Calculated properties

At the r2SCAN level, monoclinic Ag<sub>6</sub>Au<sub>2</sub>Pd in C2/m, monoclinic shows an unsigned quadrupole coupling constant (QCC) of Au of 40.8 MHz and a highest NQR transition frequency for Au of 20.7 MHz. According to r2SCAN+U, monoclinic LaO<sub>3</sub>V has a volume scaling exponent of the magnetic moment of 0.32. At the r2SCAN level, scheelite-type NaO<sub>4</sub>Tc (at 300 kelvin) shows a Γ<sub>4ph</sub> as a percentage of Γ<sub>total</sub> for heat-carrying phonons of 28 and an off-diagonal contribution to lattice thermal conductivity in percent of 25. At the r2SCAN with HSE06 band edges level, N<sub>F</sub> in rhombohedral CaFNSr in R3m, rhombohedral (under the most favorable growth conditions for the defect) (remark: further charges may be stable) shows an E<sub>form</sub> at the VBM (q = -1) of 2.46 eV and an E<sub>form</sub> at the VBM (q = -2) of 3.75 eV. According to r2SCAN, tetragonal AuPt<sub>3</sub>Si<sub>4</sub>Sr<sub>2</sub> in P-4m2, tetragonal has an unsigned quadrupole coupling constant (QCC) of Au of 66.7 MHz and a highest NQR transition frequency for Au of 33.3 MHz. According to r2SCAN+U, triclinic Mn<sub>2</sub>NbO<sub>8</sub>Pa in P1, triclinic has a net magnetization of 0.0 μB/atom. At the r2SCAN level, tetragonal IrNb<sub>2</sub>Ni<sub>2</sub> in P4/mbm, tetragonal shows an iridium electric field gradient (V<sub>zz</sub>) of 22.6 ×10²¹ V/m², an EFG asymmetry (Ir) of 0.00, an unsigned quadrupole coupling constant (QCC) of Ir of 446 MHz and a highest NQR transition frequency for Ir of 223 MHz. According to r2SCAN+U, monoclinic BaMn<sub>2</sub>O<sub>9</sub>P<sub>2</sub> in C2, monoclinic has a root-mean-square displacement of Ba along one axis at 298 K of 0.095 Å, a root-mean-square displacement of Mn along one axis at 298 K of 0.084 Å, a root-mean-square displacement of P along one axis at 298 K of 0.078 Å and a root-mean-square displacement of O along one axis at 298 K of 0.102 Å. According to r2SCAN, H-terminated diamond (100) contacted by tantalum hemicarbide has a specific interfacial energy of 3.43 J m⁻². At the G0W0 from r2SCAN, plus r2SCAN's shift by spin-orbit coupling level, monoclinic Ba<sub>2</sub>O<sub>11</sub>Te<sub>2</sub>V<sub>2</sub> in P2<sub>1</sub>/m, monoclinic (structure from r2SCAN relaxation) shows a computed E<sub>gap</sub> of 5.2 eV. According to r2SCAN, RbOsV2O8 in P-1 has a nearest-neighbour bond length d(V–O) of 1.61 Å, a nearest-neighbour bond length d(Os–O) of 1.92 Å and a nearest-neighbour bond length d(Rb–O) of 2.98 Å. At the r2SCAN + spin-orbit coupling level, rhombohedral Co<sub>9</sub>YZr<sub>2</sub> in R-3m, rhombohedral shows an Y orbital moment for magnetization along the c axis of -0.025 Bohr magnetons, a Zr orbital moment for magnetization along the c axis of -0.027 Bohr magnetons, an orbital contribution to the Y magnetic moment with spins oriented along the a axis of -0.016 Bohr magnetons and an orbital contribution to the Zr magnetic moment with spins oriented along the a axis of -0.025 Bohr magnetons. According to r2SCAN, orthorhombic S<sub>4</sub>ScTa<sub>2</sub> in Imm2, orthorhombic has a computed lowest direct bandgap of 0.53 eV and a computed E<sub>gap</sub> with SO coupling of 0.15 eV. According to r2SCAN + spin-orbit coupling, cubic MoNbO<sub>6</sub>Ra<sub>2</sub> in Fm-3m, cubic has a Nb orbital moment for magnetization along the c axis of -0.009 Bohr magnetons, a Mo orbital moment for magnetization along the c axis of -0.059 Bohr magnetons, an O orbital moment for magnetization along the c axis of 0.002 Bohr magnetons, an orbital contribution to the Nb magnetic moment with spins oriented along the a axis of 0.001 Bohr magnetons, an orbital contribution to the Mo magnetic moment with spins oriented along the a axis of -0.055 Bohr magnetons and an orbital contribution to the O magnetic moment with spins oriented along the a axis of 0.001 Bohr magnetons. At the HSE06 level, As<sub>Ge</sub> in chalcopyrite As<sub>2</sub>GeZn in I-42d, tetragonal shows a charge-state transition level (0/+) referenced to the VBM of 0.91 eV and a charge-state transition level (0/+) under the CBM of 0.12 eV. According to r2SCAN shifted to the HSE06 gap, monoclinic S<sub>6</sub>Se<sub>2</sub>V<sub>5</sub> in C2/m, monoclinic has a computed E<sub>onset</sub> − E<sub>g</sub> of 0.27 eV, an energy at which direct absorption first reaches 10 per micrometre of 1.16 eV, an α at 589 nm (direct transitions only) of 34 per μm and a theoretical maximum power conversion efficiency of a 0.5 μm thick solar cell from direct absorption of 18.1 %. According to r2SCAN + spin-orbit coupling, orthorhombic FeZn<sub>8</sub> in Immm, orthorhombic has a magnetocrystalline anisotropy K of 0.12 MJ/m³, an E<sub>MCA</sub> of 0.097 meV per magnetic atom, an anisotropy field of 1.3 T, a hardness parameter κ of 1.68 and a theoretical (BH)_max of 11 kJ/m³. According to r2SCAN with hybrid band edges, the a-Sc<sub>0.7</sub>Y<sub>0.3</sub>O<sub>1.5</sub>–gallium nitride interface (remark: a learned potential made the glass; this method missed its lab check) has a valence-band offset ΔE<sub>v</sub> (barrier for holes) of 0.924 eV. According to r2SCAN+rVV10, cadmium (0001)/boron oxide (01−11) has a metal–substrate distance of 2.86 Å. At the r2SCAN level, V<sub>La</sub> (q = 0) in monoclinic CaGe<sub>2</sub>LaPt in C2/m, monoclinic (lanthanum chemical potential at its upper limit) (remark: ends as Ca on La's site, 4.4 Å from a vacancy of Ca) shows a ΔE<sub>f</sub> of 4.0 eV. At the HSE06 + spin-orbit coupling level, holes in orthorhombic BaGe<sub>2</sub>Sr<sub>3</sub> in Pmc2<sub>1</sub>, orthorhombic shows a (S²σ/τ)_max at T = 600 K of 13 ×10¹⁰ W/(m K² s) and a (S²σ/τ)_max at T = 900 K of 21 ×10¹⁰ W/(m K² s). At the r2SCAN+rVV10 level, I-42d silica (101) on top of P6<sub>3</sub>/mmc MgMoN<sub>2</sub> (0001) shows an ideal work of separation (W<sub>sep</sub>) of 1.40 J m⁻² and an interface dipole Δ of 2.89 eV. According to r2SCAN, monoclinic InIr<sub>2</sub>Mg<sub>8</sub> in C2/m, monoclinic has an iridium electric field gradient (V<sub>zz</sub>) of -4.09 ×10²¹ V/m², an EFG asymmetry (Ir) of 0.72, an unsigned quadrupole coupling constant (QCC) of Ir of 80.8 MHz and a highest NQR transition frequency for Ir of 43.7 MHz. According to HSE06, Se<sub>Al</sub> in a-La<sub>20</sub>Al<sub>20</sub>O<sub>60</sub> (at.%) (remark: this method missed its lab check; a learned potential made the glass; only 2 of 6 sites gave a value) has a σ of the vertical level E − E<sub>V</sub> over sites, q = +2 → +1 of 0.19 eV and a σ of the vertical level E − E<sub>V</sub> over sites, q = +1 → 0 of 0.10 eV. According to HSE06, the V<sub>O</sub>–Hf<sub>Ga</sub> complex in beta-Ga<sub>2</sub>O<sub>3</sub> in C2/m, monoclinic (remark: Hf_Ga–v_O(+3) is lower with its parts further apart; Hf_Ga–v_O(+2) is lower with its parts further apart) has a metastable charge-state transition level (2+/3+) referenced to the VBM of 3.09 eV and a metastable charge-state transition level (2+/3+) under the CBM of 1.11 eV. At the HSE06 level, F<sub>S</sub> in 3R-MoS<sub>2</sub> (at (0, 0, 0.42), Wyckoff 3a) shows a zero-phonon line for electron capture in charge state +1 of 0.77 eV, a relaxation energy E<sub>rel</sub> (electron capture, initial charge +1) of 0.29 eV, a mean energy of the phonons coupled to electron capture by a center of charge +1 of 18 meV, a lower-bound Huang-Rhys factor for capture of an electron by the defect with charge +1 of 16.7, a classical barrier for electron capture by multiphonon emission at a center of charge +1 of 0.19 eV and a PL peak position for radiative electron capture by the +1 charge state of 0.48 eV. At the r2SCAN+U shifted to the HSE06 gap level, orthorhombic Fe<sub>2</sub>LaO<sub>8</sub>Sr<sub>3</sub> in Amm2, orthorhombic shows a n at 589 nm of 1.40. At the r2SCAN level, monoclinic Au<sub>2</sub>Ba<sub>3</sub>Sr<sub>4</sub> in C2/m, monoclinic shows a gold electric field gradient (V<sub>zz</sub>) of 2.99 ×10²¹ V/m², an EFG asymmetry (Au) of 0.59, an unsigned quadrupole coupling constant (QCC) of Au of 39.5 MHz and a highest NQR transition frequency for Au of 20.9 MHz. According to r2SCAN, tetragonal Ba<sub>2</sub>InMg<sub>4</sub>Sn<sub>3</sub> in P-4m2, tetragonal has a bulk modulus K of 40 GPa. According to r2SCAN with HSE06 band edges, N<sub>O</sub> in triclinic La<sub>2</sub>O<sub>7</sub>Si<sub>2</sub> in P1, triclinic (Wyck. 1a, frac. coords. 0.56 0.63 0.11, most defect-favoring growth limit) has a formation energy (E<sub>F</sub> = E<sub>g</sub>/2) of 1.14 eV. According to r2SCAN + spin-orbit coupling, monoclinic Cl<sub>2</sub>Ge<sub>3</sub>La<sub>3</sub> in C2/m, monoclinic (remark: The undoped crystal's own electrons and holes change the coefficient by 10 μV/K or more up to 10²¹ per cm³ at 300 K, up to 10²¹ at 600 K and up to 10²¹ at 900 K, and the second set's often at heavier doping and lower temperature too. Those values, of which some even have their sign reversed, hang on the overlap, and on giving electrons and holes the same relaxation time. r2SCAN can close a real gap. HSE06 gives these bands no gap) has a Seebeck coefficient S of the undoped material at 300 K along the principal axis of lowest conductivity of 1 μV K⁻¹, a Seebeck coefficient S of the undoped material at 600 K along the principal axis of lowest conductivity of 0 μV K⁻¹ and a Seebeck coefficient S of the undoped material at 900 K along the principal axis of lowest conductivity of -2 μV K⁻¹. At the r2SCAN level, monoclinic Au<sub>2</sub>Ge<sub>4</sub>Pd in P2/m, monoclinic shows an unsigned quadrupole coupling constant (QCC) of Au of 135 MHz and a highest NQR transition frequency for Au of 75.7 MHz.